Calculated properties

Calculations on the reaction Co(Me-amd)2* + H* → Co(Me-amd)* + HMe-amd* on Co(0001) (HMe-amd: N,N'-dimethylacetamidine, Me-amd: N,N'-dimethylacetamidinate) with rev-vdW-DF2 yield a stretched Co-N bond length in the TS geometry (bond breaking) of 3.67 Å, a length of the forming N-H bond in the transition state of 1.38 Å, a rigid-slab imaginary frequency at the first-order saddle point, given as a positive number of 1144 cm⁻¹, a net atomic Bader charges summed over the adsorbate in the transition state of -0.70 e and a ZPVE correction to the forward barrier height of -0.11 eV.